Within PBE+D3(BJ), ReSSe (R3m) (on the lattice of WSSe) is found to have an elastic constant C13 of 31.32 GPa, an elastic constant C33 of 56.21 GPa, an elastic constant C44 of 19.44 GPa and a Poisson's ratio (Hill average) of 0.259.

Mo4S3Se4Te (P3m1) was studied in GFN1-xTB (tight binding) (remark: doubtful: it relaxed to a cell whose proportions differ from the given one's by over 8%), where its elastic constant C13 equals 14.03 GPa, its elastic constant C33 equals 93.46 GPa and its elastic constant C44 equals 7.81 GPa.

TaRuCu2 (P4/mmm) was studied in DFT (PBE), where its elastic constant C13 equals 158.7 GPa, its elastic constant C33 equals 236.9 GPa, its elastic constant C44 equals 108.2 GPa, its Drude plasma energy (mean over directions) equals 4.417 eV, its Drude plasma energy (in the basal plane) equals 4.845 eV and its Drude plasma energy (along c) equals 3.403 eV.

ZnSiSb2 (R3m) was studied in DFT (PBE), where its elastic constant C13 equals 24.60 GPa, its elastic constant C33 equals 82.70 GPa, its elastic constant C44 equals 21.33 GPa, its Poisson's ratio (Hill average) equals 0.329, its longitudinal speed of sound in a polycrystal equals 3.840 km/s and its transverse speed of sound in a polycrystal equals 1.937 km/s.

Experimentally, Al (Fm-3m) has a Poisson's ratio of 0.34 (pure, soft), a longitudinal speed of sound of 6320 m/s (acoustic wave velocities) and a transverse speed of sound of 3.1 km/s (273 K). hcp Al (P63/mmc) was studied in DFT (PBE), where its elastic constant C13 equals 49.82 GPa, its elastic constant C33 equals 114.9 GPa, its elastic constant C44 equals 12.27 GPa, its Poisson's ratio (Hill average) equals 0.369, its longitudinal speed of sound in a polycrystal equals 6.239 km/s and its transverse speed of sound in a polycrystal equals 2.845 km/s.

HfTaC2 (P4/mmm) was studied in DFT (PBEsol), where its elastic constant C13 equals 113.9 GPa, its elastic constant C33 equals 692.2 GPa, its elastic constant C44 equals 192.2 GPa, its Poisson's ratio (Hill average) equals 0.203, its longitudinal speed of sound in a polycrystal equals 6.574 km/s and its transverse speed of sound in a polycrystal equals 4.013 km/s.

GaN (P6_3/mmc) was studied in rev-vdW-DF2, where its elastic constant C13 equals 1.31 GPa, its elastic constant C33 equals 18.91 GPa and its elastic constant C44 equals -2.40 GPa.

HfTiN2 (P4/mmm) (on the lattice of HfZrN2) was studied in DFT-LDA, where its elastic constant C13 equals 79.17 GPa, its elastic constant C33 equals 406.8 GPa, its elastic constant C44 equals 131.3 GPa, its Poisson's ratio (Hill average) equals 0.199, its longitudinal speed of sound in a polycrystal equals 6.416 km/s and its transverse speed of sound in a polycrystal equals 3.932 km/s.

Within DFT-LDA, In4Se3S (P3m1) is found to have an elastic constant C13 of 14.04 GPa, an elastic constant C33 of 38.27 GPa and an elastic constant C44 of 8.65 GPa.

As measured, Sn (I41/amd) has a Poisson's ratio of 0.33 (293 K, annealed), a longitudinal speed of sound of 3.3 km/s (isotropic) and a transverse speed of sound of 1.67 km/s (298 K, rolled). bct Sn (I4/mmm) was studied in PBE+D3, where its elastic constant C13 equals 46.93 GPa, its elastic constant C33 equals 46.49 GPa, its elastic constant C44 equals 18.89 GPa, its Poisson's ratio (Hill average) equals 0.430, its longitudinal speed of sound in a polycrystal equals 2.833 km/s and its transverse speed of sound in a polycrystal equals 0.994 km/s.

Within DFT (PBEsol), HfWC2 (P4/mmm) (fixed HfTaC2 cell) is found to have an elastic constant C13 of 97.49 GPa, an elastic constant C33 of 626.4 GPa, an elastic constant C44 of 172.1 GPa, a Poisson's ratio (Hill average) of 0.214, a longitudinal speed of sound in a polycrystal of 6.137 km/s and a transverse speed of sound in a polycrystal of 3.701 km/s.

CoAl3 (P4/mmm) was studied in DFT (PBE), where its elastic constant C13 equals 64.55 GPa, its elastic constant C33 equals 149.4 GPa, its elastic constant C44 equals 7.48 GPa and its Poisson's ratio (Hill average) equals 0.377.

Within DFT (PBE), CdHgS2 (P4/mmm) is found to have an elastic constant C13 of 55.58 GPa, an elastic constant C33 of 96.85 GPa and an elastic constant C44 of 27.03 GPa.

Within DFT (PBEsol), Al4AsSb3 (R3m) is found to have an elastic constant C13 of 31.31 GPa, an elastic constant C33 of 110.8 GPa and an elastic constant C44 of 26.85 GPa.

Within PBE+D3(BJ), InGaS2 (P-6m2) is found to have an elastic constant C13 of 12.14 GPa, an elastic constant C33 of 38.08 GPa and an elastic constant C44 of 10.47 GPa.

Within r²SCAN+D3(BJ), Mg3P2 (P-3m1) is found to have an elastic constant C13 of 32.94 GPa, an elastic constant C33 of 116.4 GPa, an elastic constant C44 of 36.35 GPa, a Poisson's ratio (Hill average) of 0.290, a longitudinal speed of sound in a polycrystal of 6.974 km/s and a transverse speed of sound in a polycrystal of 3.792 km/s.

Al3PAs2 (I-4m2) was studied in DFT-LDA, where its elastic constant C13 equals 58.53 GPa, its elastic constant C33 equals 119.0 GPa, its elastic constant C44 equals 57.92 GPa, its Poisson's ratio (Hill average) equals 0.261, its Vickers hardness (empirical estimate) equals 6.786 GPa and its longitudinal speed of sound in a polycrystal equals 6.424 km/s.

AlSc2N3 (P-3m1) was studied in DFT (PBE), where its elastic constant C13 equals 87.42 GPa, its elastic constant C33 equals 463.6 GPa, its elastic constant C44 equals 133.6 GPa, its Poisson's ratio (Hill average) equals 0.222, its longitudinal speed of sound in a polycrystal equals 9.817 km/s and its transverse speed of sound in a polycrystal equals 5.866 km/s.

Within DFT (PBE), MgCdZn2Te4 (P3m1) is found to have an elastic constant C13 of 22.84 GPa, an elastic constant C33 of 74.30 GPa, an elastic constant C44 of 12.87 GPa, a Poisson's ratio (Hill average) of 0.317, a longitudinal speed of sound in a polycrystal of 3.434 km/s and a transverse speed of sound in a polycrystal of 1.778 km/s.

InGaAlN3 (P3m1) was studied in DFT (PBEsol), where its elastic constant C13 equals 97.61 GPa, its elastic constant C33 equals 336.9 GPa, its elastic constant C44 equals 64.97 GPa, its Poisson's ratio (Hill average) equals 0.293, its Vickers hardness (empirical estimate) equals 12.23 GPa and its longitudinal speed of sound in a polycrystal equals 6.982 km/s.

PbBi2TiO6 (R3) was studied in r2SCAN meta-GGA, where its elastic constant C13 equals 56.86 GPa, its elastic constant C33 equals 68.64 GPa, its elastic constant C44 equals 20.35 GPa, its Poisson's ratio (Hill average) equals 0.432, its longitudinal speed of sound in a polycrystal equals 3.425 km/s and its transverse speed of sound in a polycrystal equals 1.186 km/s.

InGaAlP3 (P3m1) was studied in DFT (PBEsol), where its elastic constant C13 equals 39.33 GPa, its elastic constant C33 equals 165.6 GPa, its elastic constant C44 equals 32.81 GPa, its Poisson's ratio (Hill average) equals 0.277, its Vickers hardness (empirical estimate) equals 6.163 GPa and its longitudinal speed of sound in a polycrystal equals 5.867 km/s.

KMgScN2 (P-4m2) was studied in r2SCAN meta-GGA, where its elastic constant C13 equals 11.03 GPa, its elastic constant C33 equals 70.34 GPa, its elastic constant C44 equals 4.10 GPa and its Poisson's ratio (Hill average) equals 0.299.

Within DFT-LDA, Al3P2As (P3m1) is found to have an elastic constant C13 of 42.88 GPa, an elastic constant C33 of 165.4 GPa, an elastic constant C44 of 41.38 GPa, a Poisson's ratio (Hill average) of 0.263, a Vickers hardness (empirical estimate) of 7.101 GPa and a longitudinal speed of sound in a polycrystal of 7.098 km/s.

TaVC2 (R-3m) was studied in DFT (PBEsol), where its elastic constant C13 equals 189.1 GPa, its elastic constant C33 equals 591.7 GPa, its elastic constant C44 equals 259.8 GPa, its Poisson's ratio (Hill average) equals 0.213, its longitudinal speed of sound in a polycrystal equals 7.689 km/s and its transverse speed of sound in a polycrystal equals 4.641 km/s.

Al4P3As (I-42m) was studied in DFT (PBEsol), where its elastic constant C13 equals 63.32 GPa, its elastic constant C33 equals 122.6 GPa, its elastic constant C44 equals 57.50 GPa, its Poisson's ratio (Hill average) equals 0.275, its Vickers hardness (empirical estimate) equals 6.663 GPa and its longitudinal speed of sound in a polycrystal equals 7.225 km/s.

Measurements on ScAlO3 (Pnma) find a transverse speed of sound of 4.86 km/s (polycrystal, bulk density 4.15 g/cm3). Measurements on ScAlO3 (perovskite, Pnma) find a longitudinal speed of sound of 10.08 km/s (isotropic aggregate). ScAlO3 (P63/mmc) was studied in DFT (PBEsol), where its elastic constant C13 equals 147.8 GPa, its elastic constant C33 equals 311.9 GPa, its elastic constant C44 equals 135.9 GPa, its Poisson's ratio (Hill average) equals 0.283, its longitudinal speed of sound in a polycrystal equals 9.480 km/s and its transverse speed of sound in a polycrystal equals 5.214 km/s.

CaAl2 (P6/mmm) (P6/mmm symmetry prior to optimization) was studied in vdW-DF-cx, where its elastic constant C13 equals 29.99 GPa, its elastic constant C33 equals 50.28 GPa, its elastic constant C44 equals 48.00 GPa, its Poisson's ratio (Hill average) equals 0.169, its longitudinal speed of sound in a polycrystal equals 6.747 km/s and its transverse speed of sound in a polycrystal equals 4.260 km/s.

Within DFT (PBE), YLuO3 (P3m1) is found to have an elastic constant C13 of 95.64 GPa, an elastic constant C33 of 180.3 GPa, an elastic constant C44 of 80.25 GPa, a Poisson's ratio (Hill average) of 0.374, a longitudinal speed of sound in a polycrystal of 5.054 km/s and a transverse speed of sound in a polycrystal of 2.270 km/s.

Sc5AlN6 (P31m) was studied in DFT (PBEsol), where its elastic constant C13 equals 105.2 GPa, its elastic constant C33 equals 285.3 GPa, its elastic constant C44 equals 132.8 GPa, its Poisson's ratio (Hill average) equals 0.320, its longitudinal speed of sound in a polycrystal equals 8.495 km/s and its transverse speed of sound in a polycrystal equals 4.370 km/s.

MgZnGe2O6 (R3) was studied in DFT (PBEsol), where its elastic constant C13 equals 88.23 GPa, its elastic constant C33 equals 270.6 GPa, its elastic constant C44 equals 55.64 GPa, its Poisson's ratio (Hill average) equals 0.303, its longitudinal speed of sound in a polycrystal equals 7.148 km/s and its transverse speed of sound in a polycrystal equals 3.803 km/s.

TiAl3-type Pd3In (initial space group I4/mmm, form 2) was studied in DFT (PBEsol), where its elastic constant C13 equals 161.4 GPa, its elastic constant C33 equals 203.5 GPa, its elastic constant C44 equals 87.74 GPa, its energy relative to the I4/mmm (form 1) structure equals 7.910 meV/atom, its Poisson's ratio (Hill average) equals 0.362 and its longitudinal speed of sound in a polycrystal equals 4.591 km/s.